Simulation summary

We ran DFT-r2SCAN on Al1 Ta5 W4(110) surface (space group P4/mmm) (film 4.6 angstroms in thickness) and found that its γ_surf is 2.82 J/m².
We ran DFT-r2SCAN on the (010) surface of In3Se2S2 (space group C2/m) (5.8 Å film) and found that its γ_surf is 0.49 J/m².
We ran r2SCAN+SOC on Au4 La1 Mg1 Zn2(10-10) surface (space group R-3m) (film 6.4 angstroms in thickness) (remark: doubtful: it includes the strain energy of another functional's geometry) and found that its γ_surf is 1.03 J/m².
We ran DFT-HSE06 on Ag2 Ca3 Mg1(101) surface (space group P4/mmm) (film 10.4 angstroms in thickness) (remark: doubtful: it includes the strain energy of another functional's geometry) and found that its γ_surf is 0.69 J/m².